Computed values

At the PBE+rVV10L level, trigonal Mg6S5Se (space group P3m1) shows an electron effective mass of 0.24 mₑ.
At the GGA-PBEsol level, hexagonal-diamond Ge (space group P63/mmc) (-1.6% biaxial strain in the (10-10) plane) shows a strain-induced change in total energy of 5.710 meV atom⁻¹ and an average in-plane stress (tensile positive) of -2.600 GPa.
At the r²SCAN level, InGaAs2 (space group P3m1) (-0.75% biaxial strain in the (11-20) plane) shows a strain perpendicular to the (11-20) plane of 0.503 %.
At the revTPSS level, Ti2CuAl (space group Cmmm) (at 6 GPa) shows a near-Fermi-level density of states (DOS, window half-width ≈ 0.2 eV) of 0.994 states/eV per atom and a ⟨vF⟩ of 3.102 10⁵ m/s.
According to PW91+SOC, a two-dimensional crystal of NbMoS4 has an E_vac − EF of 6.0 eV.
At the MACE-MPA-0 (machine-learned potential) level, Tl2ClI (space group R-3m) shows a volume per atom of 40 Å³/atom.
At the PBEsol0 level, rhombohedral PbTiO3 (space group R3m) (-1% [0001] uniaxial strain) shows a calculated minimum direct band gap of 4.032 eV.
At the HSE level, a two-dimensional crystal of CuCl shows a conduction band minimum below the vacuum level of 3.4 eV.